Computed values

- germanium dangling bond with three silicon neighbors near the interface between SiO2 and relaxed Si0.75Ge0.25(001), 0.5 Å into the Si0.75Ge0.25 from interface 2, total charge 0, reaction: Ge• + HF → Ge-F + H: r²SCAN+rVV10 (remark: one path at one site in one model; not checked against measurements) ΔE of reaction, isolated reactants to isolated products 1.01 eV